amorphous Ta₂O₅ surface with an OH density of 4.7 nm⁻², reaction O-H* + Mo(C6H6)2 → O-Mo(C6H6)(C6H6·H)*, 1.27 nm² cell by optB88-vdW//r2SCAN+rVV10 (remark: r2SCAN+rVV10 missed its lab check on barriers; a lower path may exist; a structure isn't fully relaxed; one patch of a glass that a learned potential made; the slab has a lower form) → transition-state energy (relative to the separated reactants) -0.23 eV
amorphous HfO₂ surface with an OH density of 6.7 nm⁻², reaction C4H10O3P* + H* → C4H10 + HO3P* at a full inhibitor layer of butylphosphonic acid (bound by BuPO3H2 + OH* → PC4H10O3* + H2O; 3.3 per nm²), 1.19 nm² cell by transition-state theory on r2SCAN+rVV10 (remark: this method missed its lab check on layers' densities and losses; one patch of a glass that a learned potential made; other bonds change too; with estimated vibrations) → log10 of the prefactor of the forward reaction in s⁻¹ (250 °C) 13.8, log10 of the rate constant of the forward reaction in s⁻¹ (250 °C) -20.1
isolated Co adatom on Cu(100) whose top layer contains Ni at a fraction of 1/4 by RPBE (remark: not checked against measurements; the added element's arrangement is assumed) → hopping diffusion barrier in the easiest direction 0.800 eV, barrier for exchange with a surface atom 0.744 eV
InGaZnO₄ (space group R3m) doped with 1.4×10²¹ cm⁻³ Si on 11.1% of the Zn sites, crystal with Ga and Zn in separate layers, periodic array of neutral dopants, at the undoped r2SCAN lattice, no spin-orbit coupling by DFT-r2SCAN (remark: the same calculation in HSE06 missed its lab check) → optical effective mass along c (undoped host with as many electrons in rigid bands) 1.01 m_e, optical effective mass perpendicular to c (undoped host with as many electrons in rigid bands) 0.540 m_e
beta-silicon nitride, B(Si)-C(Si) associate, charge +1, Cs symmetry, local vibrational mode: the 2nd highest of 4 found about its light atoms by HSE06 at r2SCAN's lattice (remark: further local modes may be missing) → harmonic wavenumber 1246 cm-1
amorphous Al₂O₃ surface with an OH density of 7.2 nm⁻², reaction Mo(CO)6 → Mo(CO)5* + CO at a full inhibitor layer of (dimethylamino)trimethylsilane (bound by SiMe3(NMe2) + H* → SiC3H9* + C2H7N; 2.7 per nm²), less one molecule per cell,, 1.11 nm² cell by r2SCAN+rVV10 (remark: not checked against measurements; one patch of a glass that a learned potential made; the slab has a lower form) → transition-state energy (relative to the separated reactants) 0.60 eV, activation barrier (from the adsorbed state) 1.29 eV, reaction energy (from the separated reactants to the adsorbed products) -0.26 eV, reaction energy (from the separated reactants to the separated products) 0.04 eV
Sc-for-Ga substitution at the (213̄0) 180° domain wall of wurtzite-structure GaN, an IDB* with a kink every 2½ cells, whose step moves those kinks, charge 0, one defect per 87 Å² of wall by HSE06 on r2SCAN+rVV10 geometries (remark: not checked against measurements) → binding energy to the wall (positive if they attract) 0.113 eV, size of its energy difference between the two domains 0.000 eV
gas-phase reaction [ZnH(NEtMe)]2 → 2 ZnH(NEtMe) by a collision-limit estimate on r2SCAN-D4//PBE0-D3(BJ) (remark: not checked against measurements) → log10 of an upper bound on the high-pressure rate constant in s⁻¹ (200 °C) 4.7, log10 of an upper bound on the high-pressure rate constant in s⁻¹ (300 °C) 7.3, log10 of an upper bound on the high-pressure rate constant in s⁻¹ (400 °C) 9.1